DFT results

With ωB97M-V//PBE0-D3(BJ), we obtain for the gas-phase reaction Ga(OEt)3 → Ga(OH)(OEt)2 + C2H4 (remark: not checked against measurements) a H_TS − H_reactants at 298 K, single step of 257.4 kJ mol⁻¹, a one-step free-energy barrier, ΔG‡, at T = 298 K and p = 1 bar of 253 kJ mol⁻¹, a one-step free-energy barrier, ΔG‡, at T = 500 K and p = 1 bar of 249 kJ mol⁻¹ and a one-step free-energy barrier, ΔG‡, at T = 700 K and p = 1 bar of 246 kJ mol⁻¹.
Calculations on HF adsorbate on a clean TiC(100) substrate (molecular adsorption, coverage 0.82 nm⁻²) with r2SCAN+rVV10 (remark: at best metastable, as a reacted form is lower in r2SCAN+rVV10) yield a distortion energy of the surface on adsorption of 0.04 eV, an E_def(adsorbate) of 0.12 eV, an adsorbate-surface interaction energy E_int at the adsorbed geometry of -0.72 eV, a change in nonlocal dispersion energy on adsorption of -0.09 eV, a zero-point vibrational energy difference upon adsorption of 0.04 eV and a highest-frequency harmonic mode of the adsorbate of 2691 cm^-1.
Calculations on the reaction GeOF(g) + e⁻ → GeF⁺(g) + O(g) + 2e⁻ with ωB97M-V//ωB97X-D3(BJ) (remark: not checked against measurements) yield a thermodynamic threshold energy at 0 K of 11.37 eV.
With PBE0-D3(BJ)/SMD//B3LYP-D4, we obtain for Si–F bond scission by OH⁻(aq) in the Si(SiH₃)₃–F cluster representing a halogen-etched Si surface (6 additional explicit water molecules, 1 M etchant, associative mechanism) (remark: this method missed its lab check; rough, as its top isn't a saddle) a Gibbs free energy barrier at 25 °C (largest rise from the reactants or any preceding minimum) of 26.4 kJ mol⁻¹ and a log₁₀(k_TST/s⁻¹) per bond (25 °C, [etchant] = 1 M) of 8.2.